MnFeAl2 [Pmmm] | r2SCAN meta-GGA | minimum swap energy ΔE_swap over pairs of unlike atoms 0.41 eV
ZnBeTe2 [I-42d], elements: metals | r2SCAN meta-GGA | minimum swap energy ΔE_swap over pairs of unlike atoms 0.13 eV
Nb3Sb2Te5 [I-43m] | r2SCAN+rVV10 | minimum swap energy ΔE_swap over pairs of unlike atoms -0.04 eV
InTiS2 [R-3m] | r2SCAN meta-GGA | minimum swap energy ΔE_swap over pairs of unlike atoms 3.78 eV